crystal & space group & method & energy of mixing from Ga3Al2N2P3 and Ga3Al2As2P3 in the I-4m2 structure [meV/atom] \\
\hline
Al$_2$Ga$_3$AsNP$_3$ & C222$_1$ & DFT (PBEsol) & -25.18 \\